Simulation summary

crystal	space group	system	functional	remark	ratio of the island's greatest width to its least	share of the island's perimeter (taken by the A step) [%]	share of the island's perimeter (taken by the B step) [%]	share of the island's perimeter (taken by the open step along [11-2]) [%]
Cu (copper)	#225	large single-layer 2D island on the (111) terrace, unreconstructed, Wulff shape at 0 K from the A step (close-packed, with a square microfacet), the B step (close-packed, with a triangular microfacet) and the open step along [11-2]	RPBE on rescaled PBEsol geometries	the same calculation in r2SCAN+rVV10 missed its lab check	1.15	44	56	0.0